| crystal | case | functional | remark | N↑ − N↓ in the atom's Voronoi cell [electrons] |
|---|---|---|---|---|
| monoclinic HfO₂ | Ta(Hf)-Ca(Hf) associate, charge 0, spin 1/2, about C1 symmetry, nucleus: Hf with 7 O at 2.02 to 2.36 Å, 2.04 Å from the atom with the most spin | PBEsol on HSE06 geometries | this charge is never the stable one | -0.011 |